DFT-HSE06 run on AmV2(P2O7)2 (P-1) finished: theoretical least direct gap = 0.20 eV
DFT-HSE06 run on triclinic C11H21O2P (No. 2) finished: theoretical least direct gap = 5.34 eV, theoretical band gap with spin-orbit coupling = 5.32 eV
DFT-HSE06 run on Gd2MgTiO6 (P21/c) finished: theoretical least direct gap = 5.09 eV
DFT-r2SCAN run on triclinic Ag1 F8 Rb6 (No. 2) finished: theoretical least direct gap = 1.20 eV
DFT-HSE06 run on monoclinic Cs1 O7 P2 Ru1 (No. 5) finished: theoretical least direct gap = 2.54 eV
DFT-HSE06 run on GeRuS (Pmn21) finished: theoretical least direct gap = 1.67 eV, theoretical band gap with spin-orbit coupling = 1.29 eV
DFT-HSE06 run on tetragonal N2 Sr1 (No. 136) finished: theoretical least direct gap = 1.49 eV
GW (G₀W₀@r2SCAN) run on orthorhombic Mg1 O4 S1 (No. 62) finished: theoretical least direct gap = 9.82 eV, quasiparticle weight at valence top = 0.82, quasiparticle weight at conduction bottom = 0.87